Simulation summary

Compound; System; Theory; Remark; O-Si distance at the transition state (a bond that the reaction forms) [Å]; Si-Ge distance at the transition state (a bond that the reaction breaks) [Å]; Lower bound on the transition state's imaginary frequency [cm-1]
Si0.5Ge0.5(100), with OH on each dimer's Si and H on its Ge, on alternate sides of the row; reaction MoO2Cl2 → MoOCl2(H)* + O* (in which the surface's Si-Ge bond parts, with what it took from the surface in brackets, with further changes of bonds), 1.22 nm² cell; r²SCAN+rVV10; one random arrangement of the alloy; 1.97; 2.57; 100